{"compound": "TiO2", "space_group": "P6222", "system": "(10-11) surface, 3.9 Å film", "method": "LAK", "ionization potential [eV]": 7.83, "measured": "TiO2 (anatase, I41/amd): ionisation energy 7.3 eV (valence band maximum relative to vacuum)"}
{"compound": "LaRu₃C₂", "space_group": "No. 191", "method": "CHGNet 0.3.0 (machine-learned potential)", "atomic volume [Å³/atom]": 13.2}
{"compound": "MnFeNi₂Pt₄", "space_group": "No. 139", "method": "PET-OMat-S (machine-learned potential)", "atomic volume [Å³/atom]": 13.8}
{"compound": "(010)-oriented YSc₂N₃ surface", "space_group": "No. 71", "system": "thickness t = 9.3 Å", "method": "DFT (LDA)", "E_vac − E_CBM [eV]": 3.32}
{"compound": "(110)-oriented chalcopyrite AgGaS₂ surface", "space_group": "No. 122", "system": "thickness t = 12.0 Å", "method": "PBE+D3(BJ)", "remark": "doubtful: it includes the strain energy of another functional's geometry", "surface energy [J/m2]": 0.62}
{"compound": "Mg₂ZnO₃", "space_group": "No. 15", "system": "substitutional copper impurity at the zinc site, 1 of 6 replaced", "method": "DFT-PBE", "substitution energy [eV]": 2.03}
{"compound": "AuAg2", "space_group": "P-3m1", "system": "(10-11) surface, 12.0 Å film", "method": "DFT-PBE", "density of states N(E) averaged over approximately EF ± 0.2 eV [states/eV per atom]": 0.303}
{"compound": "Na2ThF6", "space_group": "P-62m", "system": "(10-10) surface, 15.6 Å film", "method": "DFT-PBEsol", "calculated band-gap energy [eV]": 6.51}